Computed values

We ran DFT-r2SCAN on the (100) surface of RbAuSe (Cmcm) (13.5 Å film) and found that its valence band maximum below the vacuum level is 4.47 eV.
We ran HISS on Rh_Co in TaCo₃ (No. 194) (on 1 of 18 sublattice sites) (remark: doubtful: the cells may be in different spin or electronic states, so their differences needn't come from the stated change) and found that its mean density of states in a window of roughly ±0.4 eV centred on EF is 0.373 states/eV per atom.